Simulation summary

compound & space group & system & method & remark & result \\
\hline
Hg$_3$Cd$_5$As$_4$Br$_4$ & #10 & - & r²SCAN+rVV10 & - & E$_{form}$ -0.4 eV/atom \\
(NO)(AsF$_6$) (nitrosyl hexafluoroarsenate) & #146 & - & BSE on r²SCAN & - & O K-edge linear dichroism 15.31 Mb; redshift of the first oxygen K-edge peak from the conduction band onset by the Bethe-Salpeter equation 7.8 eV \\
In$_3$AlN$_4$ & #121 & - & r²SCAN+rVV10, Reuss's bound at 300 K & - & Reuss bulk modulus at 300 K from dispersion-corrected r2SCAN 155.2 GPa \\
Pb$_8$S$_{11}$ & #5 & temperature: 300, bands: hse06, carriers: holes, doping: 19 & AMSET (r²SCAN's bands fitted to HSE06's, with spin-orbit coupling) & - & Seebeck coefficient calculated with AMSET at 300 K and a hole concentration of 10¹⁹ cm⁻³ 222 μV/K \\
Lu$_5$CN$_4$ (111) surface & #129 & - & r²SCAN & - & vacuum work function 3.4 eV \\
Ge3W2O12 & R-3c & (11-20) surface & r²SCAN & perhaps lowered by a distortion & surface formation energy 0.6 J m⁻² \\
Dy2NiCu3Si4 & P-4m2 & - & phonons alone in r²SCAN, at 300 K & - & r2SCAN electron mean free path at 300 K 13.3 nm \\
Sr$_3$LaO$_4$ & #221 & - & a learned potential, harmonic, on a structure that the potential relaxed and DFT didn't & - & lowest zone-center optical phonon frequency (MLIP, imaginary shown as negative) 127 cm-1; highest zone-centre mode wavenumber from an ML force field neglecting LO/TO splitting 341 cm-1; lowest cell-doubling zone-boundary phonon frequency (MLIP, imaginary modes shown as negative) 88 cm-1; most negative phonon frequency (MLIP, 0 if no imaginary modes) 0 cm-1; highest phonon wavenumber calculated with a machine-learning force field 395 cm-1; first moment of the normalised phonon DOS from a machine-learned potential 226 cm-1 \\
AgInTe$_2$ (silver indium ditelluride) & #122 & temperature: 600, bands: hse06, carriers: holes, doping: 19 & AMSET without the carriers' screening of phonons (r²SCAN's bands fitted to HSE06's, with spin-orbit coupling) & - & μ$_p$ at 600 K from AMSET 43 cm2/V·s; AMSET hole mobility along the second-best axis at 600 K 41 cm2/V·s; relative contribution of polar optical phonons to hole scattering in the pure crystal at 600 K 90 %; Fröhlich scattering rate for holes in the pristine material at 600 K 70.0 per ps; hole mobility at p = 10¹⁹ cm⁻³ and 600 K (AMSET) 35 cm2/V·s; σ (p = 10¹⁹ cm⁻³, 600 K, AMSET) 56 S/cm \\
AcNiGe2Si & I4mm & - & PBEsol & - & 300 K nanowire resistivity for a square cross section 8 nm on a side 22.7 μΩ cm \\
FeSbO$_4$ (iron(III) antimonate) & #109 & (110) surface & r²SCAN+U & - & surface formation energy 1.3 J m⁻² \\
ZnTa2O6 & Pbcn & - & HSE06 & - & E$_{form}$ -2.6 eV/atom \\
CdBe$_3$Se$_4$ & #121 & - & HSE06 & - & computed minimum direct energy gap 3.54 eV; computed band gap with SOC 3.39 eV; D$_{calc}$ 4.82 g cm⁻³; energy relative to competing phases 61 meV/atom \\
MgHgSi2As4 & I-4 & temperature: 300 & self-consistent phonons (a learned potential corrected by r²SCAN+rVV10, on DFT's structure as the potential relaxed it when warm) & - & static ω$_{min}$ in the supercell (SCPH, r2SCAN-corrected ML potential, T = 300 K) 30 cm-1; static frequency of the softest cell-doubling mode at 300 K (SCPH, r2SCAN-corrected potential) 32 cm-1; static frequency of the lowest Γ-point optical phonon at 300 K from SCPH with an r2SCAN-corrected potential 44 cm-1; static frequency of the softest zone-centre optic mode, when that mode is polar, from SCPH at 300 K using an r²SCAN-corrected interatomic potential 44 cm-1; anharmonicity score σ^A at 300 K from SCPH using an r2SCAN+rVV10-corrected MLIP 0.22; V(300 K) from SCPH with an ML potential corrected to r²SCAN 23.59 Å³/atom \\
TaNbWMo & #216 & spin-orbit: if heavy & the bands' velocities (r²SCAN, with PBEsol's spin-orbit correction) & - & plasma frequency (r2SCAN, with any SOC correction) 7.80 eV \\
Fe$_8$Co$_3$Au (001) surface & #129 & - & r²SCAN & - & surface formation energy 0.9 J m⁻² \\
Cu$_2$Ti$_3$Nb$_2$O$_{12}$ & #14 & - & HSE06 & - & strongest IR peak position in HSE06 506 cm-1; HSE06 integrated intensity of the strongest infrared band 4683 km/mol per formula unit; HSE06 total integrated infrared absorption intensity per unit volume 126.15 km/mol per Å³; HSE06 IR intensity ratio I$_{max}$/ΣI 16 %; ω$_{max}$(Γ) in HSE06 without LO-TO splitting 944 cm-1 \\
KMgInS$_3$ & #63 & - & Meep, on r²SCAN with the gap of HSE06 & - & WGP extinction ratio at 193 nm 38.5 dB; wire-grid transmittance T at λ = 193 nm 20 % \\
InGa$_3$O$_6$ & #148 & - & r²SCAN & - & modulus of elasticity in shear 87 GPa; modulus of elasticity 231 GPa \\
NaMoO$_2$ (01$\bar{1}$) surface & #2 & - & r²SCAN & - & surface formation energy 1.3 J m⁻² \\
InMoTe$_2$Br & #29 & - & HSE06 & - & computed energy band gap 1.6 eV \\
VReS4 & Pbcm & - & r²SCAN+rVV10 & - & D$_{calc}$ 5.84 g cm⁻³; energy relative to competing phases -55 meV/atom; cohesive energy (E$_{coh}$) 5.13 eV/atom \\
TiCo$_6$Be$_2$Ga$_3$ & #71 & - & r²SCAN & - & E$_{form}$ -0.3 eV/atom \\
Na$_4$Ca$_2$O & #164 & - & r²SCAN & - & modulus of elasticity in shear 7 GPa; modulus of elasticity 18 GPa \\